Calculated properties

DFT-PBEsol gives a ScVSi4(110) slab (F222, orthorhombic) (t_film = 6.2 Å) an electronic density of states near the Fermi level (within about 0.2 eV) of 0.706 states/eV per atom.

DFT (LDA) gives ZrTiAs2Br2 (P2/m) an electronic density of states near the Fermi level (within about 0.2 eV) of 0.424 states/eV per atom.

DFT (LDA) predicts that TiNbB2 (Amm2, orthorhombic) has an electronic density of states near the Fermi level (within about 0.2 eV) of 0.412 states/eV per atom and an average Fermi velocity of 4.290 10⁵ m/s.

r2SCAN+D4 predicts that the (100) surface of SrAl4 (I4/mmm) (13.2 Å film) has an electronic density of states near the Fermi level (within about 0.2 eV) of 0.267 states/eV per atom.

DFT (LDA) gives a slab model of the (100) surface of InAl6 (t_film ≈ 14 Å, surface ∥ parent {221}_cubic, outermost Al → Ga) an electronic density of states near the Fermi level (within about 0.2 eV) of 0.422 states/eV per atom.

DFT (r2SCAN) gives the (001) surface of fcc La (Fm-3m) (10.3 Å film) an electronic density of states near the Fermi level (within about 0.2 eV) of 1.892 states/eV per atom.

DFT (LDA) predicts that the (11-20) surface of NiCuAl3 (P3m1) (8.1 Å film) has an electronic density of states near the Fermi level (within about 0.2 eV) of 0.326 states/eV per atom.

DFT-PBE gives a Pd2Ni3(001) slab (C2/m, monoclinic) (t_film = 10.9 Å) an electronic density of states near the Fermi level (within about 0.2 eV) of 1.568 states/eV per atom, a near-EF spin polarization of -78.30 % and a highest spin moment of any atom of 0.864 μB.

DFT (r2SCAN) gives a Mg2AgZn(110) slab (Fm-3m, cubic) (t_film = 14.1 Å) an electronic density of states near the Fermi level (within about 0.2 eV) of 0.313 states/eV per atom.

DFT (LDA) predicts that an ordered Zr0.5Hf0.5N(110) slab (P4/mmm, tetragonal) (t_film = 11.3 Å) has an electronic density of states near the Fermi level (within about 0.2 eV) of 0.308 states/eV per atom.

DFT (LDA) gives a slab model of the (111) surface of Al (approximately 12 Å thick, with Sb on the outermost Al sites) (remark: doubtful: the k-mesh, or the interpolation on it, may be too coarse) an electronic density of states near the Fermi level (within about 0.2 eV) of 0.412 states/eV per atom.

DFT-PBE gives TiTaNbC3 (I4mm, tetragonal) an electronic density of states near the Fermi level (within about 0.2 eV) of 0.323 states/eV per atom.

DFT-PBEsol predicts that a WPtNi(100) slab (Imm2, orthorhombic) (t_film = 4.1 Å) has an electronic density of states near the Fermi level (within about 0.2 eV) of 1.073 states/eV per atom.

DFT-PBE gives a Rh(311) slab (t_film = 17.1 Å) an electronic density of states near the Fermi level (within about 0.2 eV) of 1.476 states/eV per atom.

DFT (LDA) gives a slab model of the (100) surface of HfTiGeSi3 (~9 Å thick, indexed on the ordered crystal's axes, outermost Ge replaced by Pt) an electronic density of states near the Fermi level (within about 0.2 eV) of 0.569 states/eV per atom.

DFT (LDA) predicts that a VTaC2(10-10) slab (R-3m, rhombohedral) (t_film = 4.4 Å) has an electronic density of states near the Fermi level (within about 0.2 eV) of 0.729 states/eV per atom.

DFT-PBEsol predicts that a CoCuSi2(010) slab (Pmc21, orthorhombic) (t_film = 5.7 Å) has an electronic density of states near the Fermi level (within about 0.2 eV) of 0.631 states/eV per atom.

DFT-PBEsol gives L11 NiCu (R-3m, rhombohedral) (remark: doubtful) an electronic density of states near the Fermi level (within about 0.2 eV) of 0.838 states/eV per atom and a near-EF spin polarization of -21.16 %.

DFT (r2SCAN) gives the (001) surface of Pd (Fm-3m) (5.9 Å film) an electronic density of states near the Fermi level (within about 0.2 eV) of 2.126 states/eV per atom.

DFT-PBEsol gives a (110) film of NiAl (about 14 Å thick) an electronic density of states near the Fermi level (within about 0.2 eV) of 0.512 states/eV per atom.

DFT (LDA) predicts that Fe2CoNi (P4/mmm) has an electronic density of states near the Fermi level (within about 0.2 eV) of 1.253 states/eV per atom, a near-EF spin polarization of -74.74 % and a highest spin moment of any atom of 2.686 μB.

vdW-DF-C09 predicts that the (0001) surface of hcp Ni (P63/mmc) (8.0 Å film) has an electronic density of states near the Fermi level (within about 0.2 eV) of 1.978 states/eV per atom, a near-EF spin polarization of -82.71 % and a highest spin moment of any atom of 0.664 μB.

PW91 predicts that a NbRuCoAl(110) slab (P4mm, tetragonal) (t_film = 8.7 Å) (remark: doubtful) has an electronic density of states near the Fermi level (within about 0.2 eV) of 0.493 states/eV per atom.

PW91 gives an ordered Hf0.5Zr0.5C(11-20) slab (P-6m2, hexagonal) (t_film = 5.0 Å) (remark: doubtful) an electronic density of states near the Fermi level (within about 0.2 eV) of 0.536 states/eV per atom.